First-principles data

* LiGaTe₂ (space group No. 166): MS1 average volume per atom 24.3 Å³/atom
* Ag2PbSe2Te (space group Cmc21): DFT (LDA) average volume per atom 28.7 Å³/atom
* BeMgZn2S4 (space group P-42m): r²SCAN+D4 average volume per atom 18.7 Å³/atom
* Mg2GeSiN4 (space group I-4): PET-OMAD-S+D3(BJ) (machine-learned potential) average volume per atom 11.0 Å³/atom